Calculated properties

| Crystal | Symmetry | System | Functional | Remark | Result | experiment |
|---|---|---|---|---|---|---|
| Mn₆AlGe | P4/mmm | - | GGA-PBE | not the ground state | net moment 1.29 μB per atom | - |
| Li₆PAs | P-6m2 | biaxially strained by +4.5% in the (10-10) plane, cell otherwise fixed | AM05 | - | hole mass (harmonic mean over directions) 0.447 m_e; energy relative to the unstrained cell 17.03 meV/atom; mean in-plane stress, positive in tension 3.516 GPa | - |
| Co₂Cu | P4/mmm | - | GGA-PBE | doubtful: the cell is unstable against strain in DFT | elastic constant C11 224.9 GPa; elastic constant C12 12.80 GPa; elastic constant C13 120.9 GPa; elastic constant C33 192.4 GPa; elastic constant C44 77.70 GPa | - |
| Heusler TiZr₂Al | - | - | GGA-PBE | not the ground state | energy of formation -0.16 eV per atom | - |
| CaCdCo₄O₈ | F-43m | - | SevenNet-0 (machine-learned potential) | - | volume 11.0 Å³ per atom | - |
| Sn₃Si₄C₅Ge₂ | Cm | - | PBE+SOC | - | density of states within about 0.4 eV of the Fermi level 0.185 states/eV per atom | - |
| InAlTe₃ | P6₃/mmc | P = 4 GPa | GGA-PBE | doubtful | density of states within about 0.2 eV of the Fermi level 0.126 states/eV per atom | - |
| NaLiMg2F6 | Amm2 | at 10 GPa | r2SCAN meta-GGA | - | lattice constant a 7.064 Å; lattice constant b 2.849 Å; lattice constant c 9.145 Å; density 3.474 g/cm³; mean distance to the nearest neighbour 1.955 Å; shortest distance from Na to its first shell of neighbours 2.165 Å | - |
| LiScTaS₄ | P2/m | - | GGA-PBEsol | - | mean distance from the Ta site to its 6 nearest neighbours 2.468 Å | - |
| Ni₃Zn₃Ge₂ | Pmm2 | +2.25% [001]/[010] shear strain | PET-OMAD-S (machine-learned potential) | - | energy relative to the unstrained cell 0.941 meV/atom; shear stress 1.063 GPa | - |
| TiGeO₄ | F-43m | P = 4.5 GPa | rigid-ion Morse (force field) | - | lowest optical phonon at the zone centre (negative if imaginary) -84.93 cm⁻¹ | - |
| TiTa₅Ru₆ | P2/m | (010)-plane biaxial strain: -3% | MACE-MPA-0 (machine-learned potential) | - | energy relative to the unstrained cell 31.90 meV/atom; mean in-plane stress, positive in tension -11.04 GPa | - |
| Cd₃STe₂ | Cm | (001)-plane biaxial strain: +2.4% | r2SCAN meta-GGA | - | hole mass (harmonic mean over directions) 0.237 m_e; energy relative to the unstrained cell 7.603 meV/atom; mean in-plane stress, positive in tension 1.712 GPa | - |
| Pd₅In₃ | Pbam | (010)-plane biaxial strain: +1% | PET-OMat-S (machine-learned potential) | - | energy relative to the unstrained cell 1.941 meV/atom; mean in-plane stress, positive in tension 1.765 GPa | - |
| LaTaP₂Br₂ | R-3m | - | GGA-PBE | - | density of states within about 0.2 eV of the Fermi level 0.291 states/eV per atom | - |
| In₂Al₃P₂As₃ | Imm2 | - | PET-MAD-S 1.6 (machine-learned potential) | - | elastic Debye temperature 337.0 K | - |
| CdHg₂Zn₂Te₅ | Imm2 | - | GGA-PBEsol | without LO-TO splitting | top optical phonon 178 cm⁻¹ | - |
| rock-salt LiCl | Fm-3m | (110)-plane biaxial strain: +4.5% | GW (G0W0@PBEsol) | - | calculated smallest direct gap 8.395 eV | unstrained LiCl (NaCl structure, Fm-3m): band gap 9.4 eV |
| HfTiGeSi₃ | C2 | - | GGA-PBEsol | - | density of states within about 0.2 eV of the Fermi level 0.346 states/eV per atom | - |
| LaLuO₃ | P2₁/m | - | GGA-PBEsol | without LO-TO splitting | top optical phonon 555 cm⁻¹ | - |
| O3-NaScO₂ | - | - | DFT-LDA | without LO-TO splitting | top optical phonon 543 cm⁻¹ | - |
| BeCdSeTe | R3m | - | GGA-PBEsol | - | density 6.695 g/cm³; mean distance to the nearest neighbour 2.627 Å; lattice constant a 3.772 Å; lattice constant c 19.80 Å; mean distance from the Be site to its 6 nearest neighbours 2.587 Å | - |
| SnSi₅ | Imm2 | (001)-plane biaxial strain: -2% | GGA-PBEsol | - | lowest optical phonon at the zone centre (negative if imaginary) 77.60 cm⁻¹ | - |
| In₂Ga₃P₂As₃ | Imm2 | -4.5% uniaxial strain parallel to [001] | GGA-PBEsol | - | mean electron mass 0.04 electron masses | - |